Simulation summary

ordered Mg0.5Hg0.25Zn0.25S (space group Cm, no. 8) | PBEsol | average distance from the Mg site to the atoms in its nearest-neighbour shell 2.527 Å